Simulation summary

## PtCo3 (I4/mmm, #139), (100) face, 5.4 Å thick film
HSEsol results
remark: doubtful: it includes the strain energy of another functional's geometry
surface formation energy: 1.94 J/m²

## Zn2Cd2Se3Te (R3m, #160), (11-20) face, 10.5 Å thick film
Stillinger-Weber (force field) results
surface formation energy: 0.77 J/m²

## Si4CGe3 (I-42m), (100) surface, 5.2 Å film
DFT-r2SCAN results
surface formation energy: 1.38 J/m²

## CoTa (Cmcm, #63), (110) face, 12.7 Å thick film
DFT-r2SCAN results
surface formation energy: 2.78 J/m²